First-principles data

## zincblende SeZn, substitutional Ge impurity at the Zn site, charge state +2
GGA-PBEsol results
d_Ge–Se (4 nearest Se): 2.42 Å
Ge–Se stretching force constant for the 4 nearest Se neighbors: 6.2 eV/Å²